Simulation summary

ωB97M-V//ωB97X-D3(BJ) gives the B(SH)⁺ + SH + 2e⁻ channel in electron ionization of gas-phase B(SH)2 (remark: not checked against measurements) a thermochemical threshold energy at 0 K of 12.50 eV.
B2GP-PLYP-D3(BJ)//ωB97X-D3(BJ) predicts that the NiCl(NH3) + Cl⁺ + 2e⁻ channel in the electron ionization of gas-phase NiCl2(NH3) (remark: not checked against measurements) has a thermochemical threshold energy at 0 K of 15.66 eV.